DFT results

Li2TiWO6 [R3]
functional: hybrid DFT (HSE06)
ΔHf: -2.52 eV atom⁻¹

TaBeAlSi [I-4m2]
functional: DFT (r2SCAN)
ΔHf: -0.29 eV atom⁻¹

Li2IrN [P-3m1]
functional: DFT (r2SCAN)
ΔHf: -0.34 eV atom⁻¹

Sn2(BF4)IF2 [P1]
functional: r2SCAN+rVV10
ΔHf: -2.41 eV atom⁻¹

NaIn2 [P63/mmc]
functional: DFT (r2SCAN)
ΔHf: -0.23 eV atom⁻¹

CsGaH4 [P213]
functional: DFT (r2SCAN)
ΔHf: -0.25 eV atom⁻¹

HgTlSb [P63/mmc]
functional: r2SCAN+rVV10
ΔHf: 0.02 eV atom⁻¹

Sr2GeO4 [Fddd]
functional: DFT (r2SCAN)
ΔHf: -2.72 eV atom⁻¹

Hg4SiO4 [I41/a]
functional: DFT (r2SCAN)
ΔHf: -1.17 eV atom⁻¹

H2OF3 [P2]
functional: r2SCAN+rVV10
ΔHf: -1.12 eV atom⁻¹

LaFe2Si2 [I4/mmm]
functional: DFT (r2SCAN)
ΔHf: -0.48 eV atom⁻¹

Th2BrCl3 [P3m1]
functional: r2SCAN+rVV10
ΔHf: -2.01 eV atom⁻¹

Rb4Ga4SiBr12 [R3]
functional: r2SCAN+rVV10
ΔHf: -1.26 eV atom⁻¹

BaZn4As2 [Cmmm]
functional: r2SCAN+rVV10
ΔHf: -0.47 eV atom⁻¹

SrCdGe2O6 [R3]
functional: DFT (r2SCAN)
ΔHf: -2.00 eV atom⁻¹

SrNCl [C2/m]
functional: r2SCAN+rVV10
ΔHf: -1.71 eV atom⁻¹

MoCrP2 [Imm2]
functional: DFT (r2SCAN)
ΔHf: -0.51 eV atom⁻¹

SrMg3Hg [P4/nmm]
functional: DFT (r2SCAN)
ΔHf: -0.28 eV atom⁻¹

LaNiGeH [P4/nmm]
functional: DFT (r2SCAN)
ΔHf: -0.75 eV atom⁻¹

Sc2ZrSb2Te [P63/mmc]
functional: DFT (r2SCAN)
ΔHf: -1.09 eV atom⁻¹

HgTaS2 [Pmc21]
functional: r2SCAN+rVV10
ΔHf: -0.92 eV atom⁻¹

Nb3Re3Si2B [P-62m]
functional: DFT (r2SCAN)
ΔHf: -0.63 eV atom⁻¹

LiSc2Ir [P4/mmm]
functional: DFT-PBEsol
ΔHf: -0.46 eV atom⁻¹

Li2AuP [F-43m]
functional: DFT (r2SCAN)
ΔHf: -0.56 eV atom⁻¹

Ta3Mo3BeSn2 [P-62m]
functional: DFT (r2SCAN)
ΔHf: -0.04 eV atom⁻¹

BaMg2Ge2O7 [Cmcm]
functional: DFT (r2SCAN)
ΔHf: -2.51 eV atom⁻¹

Rb2NbSbO6 [P21/m]
functional: DFT (r2SCAN)
ΔHf: -2.18 eV atom⁻¹

Pb2(CN2)S [P21/m]
functional: DFT (r2SCAN)
ΔHf: -0.17 eV atom⁻¹

Na3AlF6 [R-3], NM calculation
functional: r2SCAN+rVV10
ΔHf: -3.42 eV atom⁻¹
experiment: Na3AlF6 (cryolite, P21/c): formation enthalpy = -3284 kJ/mol (298 K)

NaBiF4 [R-3m]
functional: DFT-PBE
ΔHf: -2.51 eV atom⁻¹

ZnGaSbTe [R3m]
functional: r2SCAN+rVV10
ΔHf: -0.34 eV atom⁻¹

LuSI [Pmmn]
functional: vdW-DF-cx
ΔHf: -1.78 eV atom⁻¹